First-principles data

We ran r2SCAN+U on copper titanate (CuTiO$_3$) [P-1] (remark: without scattering by spins) and found that its BTE-calculated LTC along the a axis at room temperature using r2SCAN+U is 9.08 W m⁻¹ K⁻¹, its r2SCAN+U phonon thermal conductivity in the b direction at room temperature from the Boltzmann transport equation is 8.49 W m⁻¹ K⁻¹, its lattice thermal conductivity along the c axis at room temperature (BTE, r2SCAN+U) is 9.41 W m⁻¹ K⁻¹, its phonon thermal conductivity κ$_{ph}$ in the direction where it is highest, from the Boltzmann equation with r2SCAN+U at room temperature is 10.12 W m⁻¹ K⁻¹ and its directionally averaged isotopically pure lattice thermal conductivity κ$_{lat}$ at room temperature from the Boltzmann transport equation with r²SCAN+U is 8.09 W m⁻¹ K⁻¹.

When delta-manganese orthogermanate is calculated with r2SCAN+U (remark: without scattering by spins), the BTE-calculated LTC along the a axis at room temperature using r2SCAN+U is 7.29 W m⁻¹ K⁻¹, the r2SCAN+U phonon thermal conductivity in the b direction at room temperature from the Boltzmann transport equation is 6.49 W m⁻¹ K⁻¹, the lattice thermal conductivity along the c axis at room temperature (BTE, r2SCAN+U) is 12.26 W m⁻¹ K⁻¹, the phonon thermal conductivity κ$_{ph}$ in the direction where it is highest, from the Boltzmann equation with r2SCAN+U at room temperature is 12.26 W m⁻¹ K⁻¹ and the directionally averaged isotopically pure lattice thermal conductivity κ$_{lat}$ at room temperature from the Boltzmann transport equation with r²SCAN+U is 8.73 W m⁻¹ K⁻¹.

We ran r2SCAN+U on Ni5O8 [Imm2] (remark: without scattering by spins) and found that its BTE-calculated LTC along the a axis at room temperature using r2SCAN+U is 14.50 W m⁻¹ K⁻¹, its r2SCAN+U phonon thermal conductivity in the b direction at room temperature from the Boltzmann transport equation is 8.57 W m⁻¹ K⁻¹, its lattice thermal conductivity along the c axis at room temperature (BTE, r2SCAN+U) is 9.00 W m⁻¹ K⁻¹, its phonon thermal conductivity κ$_{ph}$ in the direction where it is highest, from the Boltzmann equation with r2SCAN+U at room temperature is 14.50 W m⁻¹ K⁻¹ and its directionally averaged isotopically pure lattice thermal conductivity κ$_{lat}$ at room temperature from the Boltzmann transport equation with r²SCAN+U is 10.83 W m⁻¹ K⁻¹.

When HfV2O6 [C2/m] is calculated with r2SCAN+U (remark: without scattering by spins), the BTE-calculated LTC along the a axis at room temperature using r2SCAN+U is 5.32 W m⁻¹ K⁻¹, the r2SCAN+U phonon thermal conductivity in the b direction at room temperature from the Boltzmann transport equation is 8.85 W m⁻¹ K⁻¹, the lattice thermal conductivity along the c axis at room temperature (BTE, r2SCAN+U) is 7.16 W m⁻¹ K⁻¹, the phonon thermal conductivity κ$_{ph}$ in the direction where it is highest, from the Boltzmann equation with r2SCAN+U at room temperature is 8.85 W m⁻¹ K⁻¹ and the directionally averaged isotopically pure lattice thermal conductivity κ$_{lat}$ at room temperature from the Boltzmann transport equation with r²SCAN+U is 7.03 W m⁻¹ K⁻¹.

We ran r2SCAN+U on CoMg$_{15}$O$_{16}$ [P4/mmm] (remark: without scattering by spins) and found that its BTE-calculated LTC along the a axis at room temperature using r2SCAN+U is 34.64 W m⁻¹ K⁻¹, its r2SCAN+U phonon thermal conductivity in the b direction at room temperature from the Boltzmann transport equation is 34.64 W m⁻¹ K⁻¹, its lattice thermal conductivity along the c axis at room temperature (BTE, r2SCAN+U) is 37.74 W m⁻¹ K⁻¹, its phonon thermal conductivity κ$_{ph}$ in the direction where it is highest, from the Boltzmann equation with r2SCAN+U at room temperature is 37.74 W m⁻¹ K⁻¹ and its directionally averaged isotopically pure lattice thermal conductivity κ$_{lat}$ at room temperature from the Boltzmann transport equation with r²SCAN+U is 37.52 W m⁻¹ K⁻¹.

When Cr$_{19}$NdO$_{48}$ [R3] is calculated with r2SCAN+U (remark: without scattering by spins), the BTE-calculated LTC along the a axis at room temperature using r2SCAN+U is 0.75 W m⁻¹ K⁻¹, the r2SCAN+U phonon thermal conductivity in the b direction at room temperature from the Boltzmann transport equation is 0.75 W m⁻¹ K⁻¹, the lattice thermal conductivity along the c axis at room temperature (BTE, r2SCAN+U) is 0.79 W m⁻¹ K⁻¹, the phonon thermal conductivity κ$_{ph}$ in the direction where it is highest, from the Boltzmann equation with r2SCAN+U at room temperature is 0.79 W m⁻¹ K⁻¹ and the directionally averaged isotopically pure lattice thermal conductivity κ$_{lat}$ at room temperature from the Boltzmann transport equation with r²SCAN+U is 0.77 W m⁻¹ K⁻¹.

When TaTiO$_4$ [I4$_1$md] is calculated with r2SCAN+U (remark: without scattering by spins), the BTE-calculated LTC along the a axis at room temperature using r2SCAN+U is 10.10 W m⁻¹ K⁻¹, the r2SCAN+U phonon thermal conductivity in the b direction at room temperature from the Boltzmann transport equation is 10.10 W m⁻¹ K⁻¹, the lattice thermal conductivity along the c axis at room temperature (BTE, r2SCAN+U) is 9.00 W m⁻¹ K⁻¹, the phonon thermal conductivity κ$_{ph}$ in the direction where it is highest, from the Boltzmann equation with r2SCAN+U at room temperature is 10.10 W m⁻¹ K⁻¹ and the directionally averaged isotopically pure lattice thermal conductivity κ$_{lat}$ at room temperature from the Boltzmann transport equation with r²SCAN+U is 9.76 W m⁻¹ K⁻¹.

We ran r2SCAN+U on Ta$_2$CrMg$_2$O$_8$ [P-1] (remark: without scattering by spins) and found that its BTE-calculated LTC along the a axis at room temperature using r2SCAN+U is 5.52 W m⁻¹ K⁻¹, its r2SCAN+U phonon thermal conductivity in the b direction at room temperature from the Boltzmann transport equation is 4.31 W m⁻¹ K⁻¹, its lattice thermal conductivity along the c axis at room temperature (BTE, r2SCAN+U) is 3.79 W m⁻¹ K⁻¹, its phonon thermal conductivity κ$_{ph}$ in the direction where it is highest, from the Boltzmann equation with r2SCAN+U at room temperature is 5.74 W m⁻¹ K⁻¹ and its directionally averaged isotopically pure lattice thermal conductivity κ$_{lat}$ at room temperature from the Boltzmann transport equation with r²SCAN+U is 4.46 W m⁻¹ K⁻¹.

We ran r2SCAN+U on tetragonal spinel Cu$_2$GeO$_4$ (remark: without scattering by spins) and found that its BTE-calculated LTC along the a axis at room temperature using r2SCAN+U is 25.70 W m⁻¹ K⁻¹, its r2SCAN+U phonon thermal conductivity in the b direction at room temperature from the Boltzmann transport equation is 25.70 W m⁻¹ K⁻¹, its lattice thermal conductivity along the c axis at room temperature (BTE, r2SCAN+U) is 6.62 W m⁻¹ K⁻¹, its phonon thermal conductivity κ$_{ph}$ in the direction where it is highest, from the Boltzmann equation with r2SCAN+U at room temperature is 25.70 W m⁻¹ K⁻¹ and its directionally averaged isotopically pure lattice thermal conductivity κ$_{lat}$ at room temperature from the Boltzmann transport equation with r²SCAN+U is 19.69 W m⁻¹ K⁻¹.

We ran r2SCAN+U on BaCr2VO6 [C2/m] (remark: without scattering by spins) and found that its BTE-calculated LTC along the a axis at room temperature using r2SCAN+U is 12.20 W m⁻¹ K⁻¹, its r2SCAN+U phonon thermal conductivity in the b direction at room temperature from the Boltzmann transport equation is 12.65 W m⁻¹ K⁻¹, its lattice thermal conductivity along the c axis at room temperature (BTE, r2SCAN+U) is 5.70 W m⁻¹ K⁻¹, its phonon thermal conductivity κ$_{ph}$ in the direction where it is highest, from the Boltzmann equation with r2SCAN+U at room temperature is 12.65 W m⁻¹ K⁻¹ and its directionally averaged isotopically pure lattice thermal conductivity κ$_{lat}$ at room temperature from the Boltzmann transport equation with r²SCAN+U is 10.16 W m⁻¹ K⁻¹.

When sodium cuprate(III) (NaCuO$_2$) [Cmcm] is calculated with r2SCAN+U, the BTE-calculated LTC along the a axis at room temperature using r2SCAN+U is 3.80 W m⁻¹ K⁻¹, the r2SCAN+U phonon thermal conductivity in the b direction at room temperature from the Boltzmann transport equation is 4.58 W m⁻¹ K⁻¹, the lattice thermal conductivity along the c axis at room temperature (BTE, r2SCAN+U) is 16.38 W m⁻¹ K⁻¹, the phonon thermal conductivity κ$_{ph}$ in the direction where it is highest, from the Boltzmann equation with r2SCAN+U at room temperature is 16.38 W m⁻¹ K⁻¹, the phonon mean free path at 50% cumulative lattice thermal conductivity at room temperature (BTE, r2SCAN+U) is 9.2 nm and the directionally averaged isotopically pure lattice thermal conductivity κ$_{lat}$ at room temperature from the Boltzmann transport equation with r²SCAN+U is 8.32 W m⁻¹ K⁻¹.

We ran r2SCAN+U on WRh$_2$O$_6$ [Pbcn] and found that its BTE-calculated LTC along the a axis at room temperature using r2SCAN+U is 23.69 W m⁻¹ K⁻¹, its r2SCAN+U phonon thermal conductivity in the b direction at room temperature from the Boltzmann transport equation is 14.83 W m⁻¹ K⁻¹, its lattice thermal conductivity along the c axis at room temperature (BTE, r2SCAN+U) is 19.87 W m⁻¹ K⁻¹, its phonon thermal conductivity κ$_{ph}$ in the direction where it is highest, from the Boltzmann equation with r2SCAN+U at room temperature is 23.69 W m⁻¹ K⁻¹, its phonon mean free path at 50% cumulative lattice thermal conductivity at room temperature (BTE, r2SCAN+U) is 123.6 nm and its directionally averaged isotopically pure lattice thermal conductivity κ$_{lat}$ at room temperature from the Boltzmann transport equation with r²SCAN+U is 19.68 W m⁻¹ K⁻¹.

We ran r2SCAN+U on Ni$_3$Ca$_2$O$_8$ [C2/m] and found that its BTE-calculated LTC along the a axis at room temperature using r2SCAN+U is 15.19 W m⁻¹ K⁻¹, its r2SCAN+U phonon thermal conductivity in the b direction at room temperature from the Boltzmann transport equation is 21.10 W m⁻¹ K⁻¹, its lattice thermal conductivity along the c axis at room temperature (BTE, r2SCAN+U) is 23.46 W m⁻¹ K⁻¹, its phonon thermal conductivity κ$_{ph}$ in the direction where it is highest, from the Boltzmann equation with r2SCAN+U at room temperature is 23.61 W m⁻¹ K⁻¹, its phonon mean free path at 50% cumulative lattice thermal conductivity at room temperature (BTE, r2SCAN+U) is 72.4 nm and its directionally averaged isotopically pure lattice thermal conductivity κ$_{lat}$ at room temperature from the Boltzmann transport equation with r²SCAN+U is 20.24 W m⁻¹ K⁻¹.

We ran r2SCAN+U on V$_4$MgO$_9$ [P4/n] (remark: without scattering by spins) and found that its BTE-calculated LTC along the a axis at room temperature using r2SCAN+U is 2.04 W m⁻¹ K⁻¹, its r2SCAN+U phonon thermal conductivity in the b direction at room temperature from the Boltzmann transport equation is 2.04 W m⁻¹ K⁻¹, its lattice thermal conductivity along the c axis at room temperature (BTE, r2SCAN+U) is 1.31 W m⁻¹ K⁻¹, its phonon thermal conductivity κ$_{ph}$ in the direction where it is highest, from the Boltzmann equation with r2SCAN+U at room temperature is 2.04 W m⁻¹ K⁻¹ and its directionally averaged isotopically pure lattice thermal conductivity κ$_{lat}$ at room temperature from the Boltzmann transport equation with r²SCAN+U is 1.81 W m⁻¹ K⁻¹.

We ran r2SCAN+U on LuNiO3 [P21/c] (remark: without scattering by spins) and found that its BTE-calculated LTC along the a axis at room temperature using r2SCAN+U is 5.85 W m⁻¹ K⁻¹, its r2SCAN+U phonon thermal conductivity in the b direction at room temperature from the Boltzmann transport equation is 6.81 W m⁻¹ K⁻¹, its lattice thermal conductivity along the c axis at room temperature (BTE, r2SCAN+U) is 5.98 W m⁻¹ K⁻¹, its phonon thermal conductivity κ$_{ph}$ in the direction where it is highest, from the Boltzmann equation with r2SCAN+U at room temperature is 6.81 W m⁻¹ K⁻¹ and its directionally averaged isotopically pure lattice thermal conductivity κ$_{lat}$ at room temperature from the Boltzmann transport equation with r²SCAN+U is 6.31 W m⁻¹ K⁻¹.

We ran r2SCAN+U on Tl5V3O12 [Ia-3d] and found that its BTE-calculated LTC along the a axis at room temperature using r2SCAN+U is 1.12 W m⁻¹ K⁻¹, its r2SCAN+U phonon thermal conductivity in the b direction at room temperature from the Boltzmann transport equation is 1.12 W m⁻¹ K⁻¹, its lattice thermal conductivity along the c axis at room temperature (BTE, r2SCAN+U) is 1.12 W m⁻¹ K⁻¹, its phonon thermal conductivity κ$_{ph}$ in the direction where it is highest, from the Boltzmann equation with r2SCAN+U at room temperature is 1.12 W m⁻¹ K⁻¹, its phonon mean free path at 50% cumulative lattice thermal conductivity at room temperature (BTE, r2SCAN+U) is 16.1 nm and its directionally averaged isotopically pure lattice thermal conductivity κ$_{lat}$ at room temperature from the Boltzmann transport equation with r²SCAN+U is 1.24 W m⁻¹ K⁻¹.

When vanadium monoxide (VO) [Pmmn] is calculated with r2SCAN+U (remark: without scattering by spins), the BTE-calculated LTC along the a axis at room temperature using r2SCAN+U is 73.61 W m⁻¹ K⁻¹, the r2SCAN+U phonon thermal conductivity in the b direction at room temperature from the Boltzmann transport equation is 62.34 W m⁻¹ K⁻¹, the lattice thermal conductivity along the c axis at room temperature (BTE, r2SCAN+U) is 55.59 W m⁻¹ K⁻¹, the phonon thermal conductivity κ$_{ph}$ in the direction where it is highest, from the Boltzmann equation with r2SCAN+U at room temperature is 73.61 W m⁻¹ K⁻¹ and the directionally averaged isotopically pure lattice thermal conductivity κ$_{lat}$ at room temperature from the Boltzmann transport equation with r²SCAN+U is 63.89 W m⁻¹ K⁻¹.

We ran r2SCAN+U on ilmenite-type MnCoO$_3$ (remark: without scattering by spins) and found that its BTE-calculated LTC along the a axis at room temperature using r2SCAN+U is 20.08 W m⁻¹ K⁻¹, its r2SCAN+U phonon thermal conductivity in the b direction at room temperature from the Boltzmann transport equation is 20.08 W m⁻¹ K⁻¹, its lattice thermal conductivity along the c axis at room temperature (BTE, r2SCAN+U) is 15.11 W m⁻¹ K⁻¹, its phonon thermal conductivity κ$_{ph}$ in the direction where it is highest, from the Boltzmann equation with r2SCAN+U at room temperature is 20.08 W m⁻¹ K⁻¹ and its directionally averaged isotopically pure lattice thermal conductivity κ$_{lat}$ at room temperature from the Boltzmann transport equation with r²SCAN+U is 18.43 W m⁻¹ K⁻¹.

We ran r2SCAN+U on Ti$_2$MnGeO$_6$ [R3] (remark: without scattering by spins) and found that its BTE-calculated LTC along the a axis at room temperature using r2SCAN+U is 2.46 W m⁻¹ K⁻¹, its r2SCAN+U phonon thermal conductivity in the b direction at room temperature from the Boltzmann transport equation is 2.46 W m⁻¹ K⁻¹, its lattice thermal conductivity along the c axis at room temperature (BTE, r2SCAN+U) is 0.96 W m⁻¹ K⁻¹, its phonon thermal conductivity κ$_{ph}$ in the direction where it is highest, from the Boltzmann equation with r2SCAN+U at room temperature is 2.46 W m⁻¹ K⁻¹ and its directionally averaged isotopically pure lattice thermal conductivity κ$_{lat}$ at room temperature from the Boltzmann transport equation with r²SCAN+U is 1.96 W m⁻¹ K⁻¹.

When FeS2O6 [P-1] is calculated with r2SCAN+U (remark: without scattering by spins), the BTE-calculated LTC along the a axis at room temperature using r2SCAN+U is 2.56 W m⁻¹ K⁻¹, the r2SCAN+U phonon thermal conductivity in the b direction at room temperature from the Boltzmann transport equation is 1.89 W m⁻¹ K⁻¹, the lattice thermal conductivity along the c axis at room temperature (BTE, r2SCAN+U) is 1.84 W m⁻¹ K⁻¹, the phonon thermal conductivity κ$_{ph}$ in the direction where it is highest, from the Boltzmann equation with r2SCAN+U at room temperature is 2.61 W m⁻¹ K⁻¹ and the directionally averaged isotopically pure lattice thermal conductivity κ$_{lat}$ at room temperature from the Boltzmann transport equation with r²SCAN+U is 2.08 W m⁻¹ K⁻¹.

When MgVSiO4 [Imma] is calculated with r2SCAN+U (remark: without scattering by spins), the BTE-calculated LTC along the a axis at room temperature using r2SCAN+U is 22.89 W m⁻¹ K⁻¹, the r2SCAN+U phonon thermal conductivity in the b direction at room temperature from the Boltzmann transport equation is 19.06 W m⁻¹ K⁻¹, the lattice thermal conductivity along the c axis at room temperature (BTE, r2SCAN+U) is 16.53 W m⁻¹ K⁻¹, the phonon thermal conductivity κ$_{ph}$ in the direction where it is highest, from the Boltzmann equation with r2SCAN+U at room temperature is 22.89 W m⁻¹ K⁻¹ and the directionally averaged isotopically pure lattice thermal conductivity κ$_{lat}$ at room temperature from the Boltzmann transport equation with r²SCAN+U is 19.70 W m⁻¹ K⁻¹.

When copper germanate (CuGeO$_3$) [R-3] is calculated with r2SCAN+U (remark: without scattering by spins), the BTE-calculated LTC along the a axis at room temperature using r2SCAN+U is 3.04 W m⁻¹ K⁻¹, the r2SCAN+U phonon thermal conductivity in the b direction at room temperature from the Boltzmann transport equation is 3.04 W m⁻¹ K⁻¹, the lattice thermal conductivity along the c axis at room temperature (BTE, r2SCAN+U) is 3.81 W m⁻¹ K⁻¹, the phonon thermal conductivity κ$_{ph}$ in the direction where it is highest, from the Boltzmann equation with r2SCAN+U at room temperature is 3.81 W m⁻¹ K⁻¹ and the directionally averaged isotopically pure lattice thermal conductivity κ$_{lat}$ at room temperature from the Boltzmann transport equation with r²SCAN+U is 3.32 W m⁻¹ K⁻¹.

When V$_4$Ti$_2$O$_9$ [P-3c1] is calculated with r2SCAN+U (remark: without scattering by spins), the BTE-calculated LTC along the a axis at room temperature using r2SCAN+U is 15.48 W m⁻¹ K⁻¹, the r2SCAN+U phonon thermal conductivity in the b direction at room temperature from the Boltzmann transport equation is 15.48 W m⁻¹ K⁻¹, the lattice thermal conductivity along the c axis at room temperature (BTE, r2SCAN+U) is 14.14 W m⁻¹ K⁻¹, the phonon thermal conductivity κ$_{ph}$ in the direction where it is highest, from the Boltzmann equation with r2SCAN+U at room temperature is 15.48 W m⁻¹ K⁻¹ and the directionally averaged isotopically pure lattice thermal conductivity κ$_{lat}$ at room temperature from the Boltzmann transport equation with r²SCAN+U is 15.23 W m⁻¹ K⁻¹.

We ran r2SCAN+U on Mo$_2$La$_5$O$_{12}$ [C2] (remark: without scattering by spins) and found that its BTE-calculated LTC along the a axis at room temperature using r2SCAN+U is 3.87 W m⁻¹ K⁻¹, its r2SCAN+U phonon thermal conductivity in the b direction at room temperature from the Boltzmann transport equation is 4.60 W m⁻¹ K⁻¹, its lattice thermal conductivity along the c axis at room temperature (BTE, r2SCAN+U) is 3.92 W m⁻¹ K⁻¹, its phonon thermal conductivity κ$_{ph}$ in the direction where it is highest, from the Boltzmann equation with r2SCAN+U at room temperature is 4.88 W m⁻¹ K⁻¹ and its directionally averaged isotopically pure lattice thermal conductivity κ$_{lat}$ at room temperature from the Boltzmann transport equation with r²SCAN+U is 4.23 W m⁻¹ K⁻¹.

We ran r2SCAN+U on Mg2FeGaAl2O8 [P2221] (remark: without scattering by spins) and found that its BTE-calculated LTC along the a axis at room temperature using r2SCAN+U is 18.07 W m⁻¹ K⁻¹, its r2SCAN+U phonon thermal conductivity in the b direction at room temperature from the Boltzmann transport equation is 20.25 W m⁻¹ K⁻¹, its lattice thermal conductivity along the c axis at room temperature (BTE, r2SCAN+U) is 21.41 W m⁻¹ K⁻¹, its phonon thermal conductivity κ$_{ph}$ in the direction where it is highest, from the Boltzmann equation with r2SCAN+U at room temperature is 21.41 W m⁻¹ K⁻¹ and its directionally averaged isotopically pure lattice thermal conductivity κ$_{lat}$ at room temperature from the Boltzmann transport equation with r²SCAN+U is 20.14 W m⁻¹ K⁻¹.

When Nd4NiMn3O12 [P-1] is calculated with r2SCAN+U (remark: without scattering by spins), the BTE-calculated LTC along the a axis at room temperature using r2SCAN+U is 6.16 W m⁻¹ K⁻¹, the r2SCAN+U phonon thermal conductivity in the b direction at room temperature from the Boltzmann transport equation is 4.93 W m⁻¹ K⁻¹, the lattice thermal conductivity along the c axis at room temperature (BTE, r2SCAN+U) is 5.92 W m⁻¹ K⁻¹, the phonon thermal conductivity κ$_{ph}$ in the direction where it is highest, from the Boltzmann equation with r2SCAN+U at room temperature is 6.29 W m⁻¹ K⁻¹ and the directionally averaged isotopically pure lattice thermal conductivity κ$_{lat}$ at room temperature from the Boltzmann transport equation with r²SCAN+U is 5.72 W m⁻¹ K⁻¹.

We ran r2SCAN+U on GaMnBiO$_5$ [Pbam] (remark: without scattering by spins) and found that its BTE-calculated LTC along the a axis at room temperature using r2SCAN+U is 4.19 W m⁻¹ K⁻¹, its r2SCAN+U phonon thermal conductivity in the b direction at room temperature from the Boltzmann transport equation is 5.41 W m⁻¹ K⁻¹, its lattice thermal conductivity along the c axis at room temperature (BTE, r2SCAN+U) is 5.19 W m⁻¹ K⁻¹, its phonon thermal conductivity κ$_{ph}$ in the direction where it is highest, from the Boltzmann equation with r2SCAN+U at room temperature is 5.41 W m⁻¹ K⁻¹ and its directionally averaged isotopically pure lattice thermal conductivity κ$_{lat}$ at room temperature from the Boltzmann transport equation with r²SCAN+U is 4.95 W m⁻¹ K⁻¹.

We ran r2SCAN+U+rVV10 on vanadium tetrafluoride (VF$_4$) [P2$_1$/c] (remark: without scattering by spins) and found that its BTE-calculated LTC along the a axis at room temperature using r2SCAN+U is 1.64 W m⁻¹ K⁻¹, its r2SCAN+U phonon thermal conductivity in the b direction at room temperature from the Boltzmann transport equation is 2.73 W m⁻¹ K⁻¹, its lattice thermal conductivity along the c axis at room temperature (BTE, r2SCAN+U) is 4.02 W m⁻¹ K⁻¹, its directionally averaged isotopically pure lattice thermal conductivity κ$_{lat}$ at room temperature from the Boltzmann transport equation with r²SCAN+U is 2.62 W m⁻¹ K⁻¹ and its phonon thermal conductivity at room temperature in the direction of best heat conduction, from r2SCAN+U with van der Waals interactions is 4.0 W m⁻¹ K⁻¹.

We ran r2SCAN+U on NiKCs$_4$O$_4$ [Pbca] (remark: without scattering by spins) and found that its BTE-calculated LTC along the a axis at room temperature using r2SCAN+U is 0.33 W m⁻¹ K⁻¹, its r2SCAN+U phonon thermal conductivity in the b direction at room temperature from the Boltzmann transport equation is 0.40 W m⁻¹ K⁻¹, its lattice thermal conductivity along the c axis at room temperature (BTE, r2SCAN+U) is 0.55 W m⁻¹ K⁻¹, its phonon thermal conductivity κ$_{ph}$ in the direction where it is highest, from the Boltzmann equation with r2SCAN+U at room temperature is 0.55 W m⁻¹ K⁻¹ and its directionally averaged isotopically pure lattice thermal conductivity κ$_{lat}$ at room temperature from the Boltzmann transport equation with r²SCAN+U is 0.44 W m⁻¹ K⁻¹.

When Tm$_2$CuS$_2$O$_{14}$Te$_2$ [P-1] is calculated with r2SCAN+U (remark: without scattering by spins), the BTE-calculated LTC along the a axis at room temperature using r2SCAN+U is 2.41 W m⁻¹ K⁻¹, the r2SCAN+U phonon thermal conductivity in the b direction at room temperature from the Boltzmann transport equation is 1.62 W m⁻¹ K⁻¹, the lattice thermal conductivity along the c axis at room temperature (BTE, r2SCAN+U) is 1.76 W m⁻¹ K⁻¹, the phonon thermal conductivity κ$_{ph}$ in the direction where it is highest, from the Boltzmann equation with r2SCAN+U at room temperature is 2.48 W m⁻¹ K⁻¹ and the directionally averaged isotopically pure lattice thermal conductivity κ$_{lat}$ at room temperature from the Boltzmann transport equation with r²SCAN+U is 2.02 W m⁻¹ K⁻¹.

When double perovskite CoCa$_2$TeO$_6$ is calculated with r2SCAN+U (remark: without scattering by spins), the BTE-calculated LTC along the a axis at room temperature using r2SCAN+U is 4.95 W m⁻¹ K⁻¹, the r2SCAN+U phonon thermal conductivity in the b direction at room temperature from the Boltzmann transport equation is 4.81 W m⁻¹ K⁻¹, the lattice thermal conductivity along the c axis at room temperature (BTE, r2SCAN+U) is 5.13 W m⁻¹ K⁻¹, the phonon thermal conductivity κ$_{ph}$ in the direction where it is highest, from the Boltzmann equation with r2SCAN+U at room temperature is 5.64 W m⁻¹ K⁻¹ and the directionally averaged isotopically pure lattice thermal conductivity κ$_{lat}$ at room temperature from the Boltzmann transport equation with r²SCAN+U is 5.13 W m⁻¹ K⁻¹.

When MoAlF$_6$ [P2$_1$/c] is calculated with r2SCAN+U+rVV10 (remark: without scattering by spins), the BTE-calculated LTC along the a axis at room temperature using r2SCAN+U is 7.74 W m⁻¹ K⁻¹, the r2SCAN+U phonon thermal conductivity in the b direction at room temperature from the Boltzmann transport equation is 7.65 W m⁻¹ K⁻¹, the lattice thermal conductivity along the c axis at room temperature (BTE, r2SCAN+U) is 8.91 W m⁻¹ K⁻¹, the directionally averaged isotopically pure lattice thermal conductivity κ$_{lat}$ at room temperature from the Boltzmann transport equation with r²SCAN+U is 8.14 W m⁻¹ K⁻¹ and the phonon thermal conductivity κ$_{ph}$ in the direction where it is highest, from the Boltzmann equation with r2SCAN+U at room temperature is 9.00 W m⁻¹ K⁻¹.